| Compound | Space group | System | Method | Remark | Spin population summed over all Al atoms [electrons] | Spin population summed over all H atoms [electrons] | Spin population summed over all Hf atoms [electrons] | Spin population summed over all O atoms [electrons] |
|---|---|---|---|---|---|---|---|---|
| α-Al2O3 | R-3c | hydrogen interstitial defect next to a substitutional hafnium impurity at the aluminum site, q = +1, S = 1/2, approximately C1 symmetry | r2SCAN on HSE06 geometries | this charge is never the stable one | 0.01 | 0.56 | 0.08 | 0.35 |